We ran PBE+D3(BJ) on Re2Mo2S3Te5 [Pm] and found that its E_f is -0.32 eV atom⁻¹.
When a 2D form of HfS₂ (+2% uniaxial strain along the shortest lattice vector) is calculated with PBEsol, the conduction band minimum below the vacuum level is 5.15 eV.
We ran PBE+D3(BJ) on VPt2Se4Te2 [C2/m] (-0.8% uniaxial strain along [010]) and found that its longest Se–neighbour distance in the first coordination sphere is 2.567 angstrom and its average lateral strain is 0.306 %.
When ZrGeTe [P4/nmm] is calculated with PBE (remark: without LO-TO splitting), the highest optical phonon frequency at Γ is 227 cm^-1.